Simulation summary

[optB88-vdW//rev-vdW-DF2] the reaction Ru(Me-amd)2(CO)2* + O* → Ru(CH3NC(CH3)NCH2)(Me-amd)(CO)2* + OH* on Ru(0001) precovered with 7.5 O per nm², 1.59 nm² cell, Me-amd: N,N'-dimethylacetamidinate (remark: the same calculation in rev-vdW-DF2 missed its lab check on clean surfaces' barriers): activation energy relative to the separately adsorbed reactants = 1.71 eV
[r2SCAN+rVV10//rev-vdW-DF2] reaction Hf(N(CH3)2)2* + H* → Hf(N(CH3)2)* + HN(CH3)2* on Hf/N-terminated HfN(100) (remark: the same calculation in rev-vdW-DF2 missed its lab check; the saddle is only one stage's, and another may be higher; a much lower path may exist; DFT didn't follow the whole path): activation energy relative to the separately adsorbed reactants = 2.80 eV
[optB88-vdW//rev-vdW-DF2] Langmuir–Hinshelwood step MoCl₅* + H* → MoCl₄* + HCl* on the (321) surface of Mo precovered with 10.8 H per nm², surface cell area 1.11 nm² (remark: the same calculation in rev-vdW-DF2 missed its lab check on clean surfaces' barriers; it may split as it lands; the barrier may be far too high, as the path may not begin at the reactant's lowest pose; the layer rearranges into a higher form than its reference, and a lower one may exist; the path's real top is probably higher; only an estimate, as no saddle converged): activation energy relative to the separately adsorbed reactants = 1.99 eV
[rev-vdW-DF2] the reaction Al(CH3CH(CH2)CH3)* + H* → Al* + CH3CH(CH3)CH3* on Al/Ru-terminated RuAl(110) (remark: this method missed its lab check): activation energy relative to the separately adsorbed reactants = 1.70 eV
[optB88-vdW//rev-vdW-DF2] the reaction Ir(cod)(Cp)* + O* → Ir(cyclo[CCHCHCHCH])(cod)* + OH* on Ir(211) precovered with 7.7 O per nm², 1.82 nm² cell, cod: 1,5-cyclooctadiene (remark: the same calculation in rev-vdW-DF2 missed its lab check on clean surfaces' barriers; the barrier may be too low, as DFT didn't follow the whole path): activation energy relative to the separately adsorbed reactants = 0.77 eV
[r2SCAN+rVV10//rev-vdW-DF2] the reaction H2* + I* → HI* + H* on Al/Cu-terminated η2-CuAl(001) (axes b < c < a) (remark: the same calculation in rev-vdW-DF2 missed its lab check): activation energy relative to the separately adsorbed reactants = 1.46 eV
[r2SCAN+rVV10//rev-vdW-DF2] SiCH₃* + H* → CH₄* + Si* on the silicon-terminated (110) surface of Mo₅Si₃ (remark: the same calculation in rev-vdW-DF2 missed its lab check; a lower path, on which other bonds change too, may exist): activation energy relative to the separately adsorbed reactants = 2.88 eV
[RPBE//rev-vdW-DF2] reaction Rh(hfac)(CO)2* + O* → Rh(CF3C(O)CC(CF3)O)(CO)2* + OH* on Rh(111) precovered with 7.6 O per nm², 1.57 nm² cell, hfac: hexafluoroacetylacetonate (remark: the layer rearranges into a higher form than its reference, and a lower one may exist; the layer has a lower arrangement that the search missed; the barrier may be too high, as the path starts above the reactants' lowest state; the search may have missed a lower arrangement of the layer): activation energy relative to the separately adsorbed reactants = 3.61 eV
[RPBE//rev-vdW-DF2] reaction Ni(EtCp)* + H* → Ni* + EtCpH* on Al-terminated Ni2Al3(10-11), EtCpH: 1-ethylcyclopentadiene (remark: the surface itself rearranges; the saddle is only one stage's, and another may be higher; DFT didn't follow the whole path): activation energy relative to the separately adsorbed reactants = 3.01 eV
[optB88-vdW//rev-vdW-DF2] the reaction CH2CH2I* + O* → CH2ICH* + OH* on W(110) (remark: the same calculation in rev-vdW-DF2 missed its lab check; the path's real top is probably higher; only an estimate, as no saddle converged; the top lies below the separated reactants or products): activation energy relative to the separately adsorbed reactants = 0.66 eV